When Co2Pt [Pnma] is calculated with r2SCAN meta-GGA, the enthalpy of formation is -0.10 eV/atom.
When triclinic ordered Cd₀.₅Mg₀.₁₂₅Zn₀.₃₇₅O [No. 1] is calculated with r2SCAN meta-GGA, the enthalpy of formation is -1.56 eV/atom.
When orthorhombic ordered Zr₀.₅Ti₀.₅NbSi₄ [No. 21] is calculated with r2SCAN meta-GGA, the enthalpy of formation is -0.52 eV/atom.
We ran rev-vdW-DF2 on monoclinic MnAlTe₄ (manganese aluminum telluride) [No. 10] and found that its enthalpy of formation is -0.24 eV/atom.
When tetragonal La₃GeN [No. 127] is calculated with rev-vdW-DF2 (remark: doubtful: it includes the strain energy of another functional's geometry), the enthalpy of formation is -1.01 eV/atom.
We ran SCAN+rVV10 on rhombohedral ordered InP₀.₇₅Sb₀.₂₅ [No. 160] (remark: doubtful: it includes the strain energy of another functional's geometry) and found that its enthalpy of formation is -0.23 eV/atom.
When tetragonal BaAl₂Te₄ (barium aluminum telluride) [No. 125] is calculated with r2SCAN meta-GGA, the enthalpy of formation is -1.09 eV/atom.
When trigonal CsHgBiF₆ (cesium mercury bismuth fluoride) [No. 149] is calculated with PET-MAD-S 1.6 (machine-learned potential), the enthalpy of formation is -2.33 eV/atom.
We ran vdW-DF3-opt2 on monoclinic Zr₃TaPt₂Ge₄ (zirconium tantalum platinum germanide) [No. 8] and found that its enthalpy of formation is -0.73 eV/atom.
We ran DFT (PBEsol) on MgInSnBi [P4mm] and found that its enthalpy of formation is -0.08 eV/atom.
When orthorhombic Y-Rh-Zn compound Y₆RhZn₅ [No. 65] is calculated with MACE-MPA-0 (machine-learned potential), the enthalpy of formation is -0.46 eV/atom.
We ran PET-OMat-S (machine-learned potential) on hexagonal Mn-Ir compound MnIr₃ [No. 194] (remark: not the ground state) and found that its enthalpy of formation is -0.16 eV/atom.
We ran HSE06 hybrid DFT on In3AlGaP5 [C2221] and found that its enthalpy of formation is -0.42 eV/atom.
We ran r2SCAN meta-GGA on monoclinic RbCr₅S₈ (rubidium chromium sulfide) [No. 12] (remark: doubtful: it includes the strain energy of another functional's geometry) and found that its enthalpy of formation is -1.13 eV/atom.
We ran DFT-LDA on monoclinic Ge₃S₂Se [No. 11] (remark: doubtful: it relaxed to a cell whose proportions differ from the given one's by over 8%) and found that its enthalpy of formation is -0.31 eV/atom.
We ran MS-PBEl on ZrRu2Ge2 [I4/mmm] and found that its enthalpy of formation is -0.53 eV/atom.
When orthorhombic Li₂SiS₃ [No. 36] is calculated with DFT-LDA, the enthalpy of formation is -1.16 eV/atom.
When BaNiO3 [P63mc] is calculated with HSE06 hybrid DFT (remark: doubtful: it includes the strain energy of another functional's geometry), the enthalpy of formation is -1.77 eV/atom.
We ran r2SCAN+rVV10 on monoclinic ordered WSe₀.₅Te₁.₅ [No. 10] and found that its enthalpy of formation is -0.20 eV/atom.
When tetragonal La-Ag-Sn compound La₅Ag₄Sn [No. 123] is calculated with HSE06 hybrid DFT (remark: doubtful: it includes the strain energy of another functional's geometry), the enthalpy of formation is -0.38 eV/atom.
When NbV3B4 [Cm] is calculated with PET-MAD-S 1.6 (machine-learned potential), the enthalpy of formation is -0.84 eV/atom.
We ran HSE06 hybrid DFT on tetragonal Sr₂Sb₂Te [No. 139] (remark: doubtful: it includes the strain energy of another functional's geometry) and found that its enthalpy of formation is -1.14 eV/atom.
When orthorhombic SrScCuTe₃ (strontium scandium copper telluride) [No. 63] is calculated with SevenNet-l3i5 (machine-learned potential), the enthalpy of formation is -1.12 eV/atom.
We ran optB88-vdW on rhombohedral Na₅LiO₆ (sodium lithium oxide) [No. 155] and found that its enthalpy of formation is -1.29 eV/atom.
When triclinic ordered Mg₀.₅Zn₀.₅Te₀.₃₇₅Se₀.₆₂₅ [No. 1] is calculated with r2SCAN meta-GGA, the enthalpy of formation is -1.00 eV/atom.
We ran PET-MAD-S 1.6+D3(BJ) (machine-learned potential) on Sr2CdPAs [Cmc21] and found that its enthalpy of formation is -1.15 eV/atom.
When cubic Cu-Cd-Sn-Bi compound Cu₄Cd₃SnBi₄ [No. 215] is calculated with DFT (PBEsol), the enthalpy of formation is 0.08 eV/atom.
When hexagonal Sc-Co-Al compound Sc₂CoAl₃ [No. 194] is calculated with r2SCAN meta-GGA, the enthalpy of formation is -0.55 eV/atom.
We ran PET-OMat-S (machine-learned potential) on G-phase Ti₆Ni₇Al₁₆ and found that its enthalpy of formation is -0.57 eV/atom.
We ran HSE06 hybrid DFT on cubic Hf₃SnO₈ (hafnium tin oxide) [No. 215] and found that its enthalpy of formation is -3.18 eV/atom.
When triclinic ordered K₀.₅Rb₁.₅Al₂As₂O [No. 1] is calculated with SevenNet-0+D3(BJ) (machine-learned potential), the enthalpy of formation is -1.08 eV/atom.
When P2S3 (phase not stated) is measured, the formation enthalpy is -0.167 eV/atom (relative to white phosphorus). When monoclinic P₂S₃ (diphosphorus trisulfide) [No. 14] is calculated with PBEsol+D3 (remark: doubtful: it includes the strain energy of another functional's geometry), the enthalpy of formation is -0.28 eV/atom.